DFT results

Mg2Pb3 [R-3m, No. 166], shear strain of +1.2% between the [0001] and [11-20] directions by PET-OMAD-S (machine-learned potential) -> softest optical mode frequency at q = 0 (negative if unstable) 13.08 cm⁻¹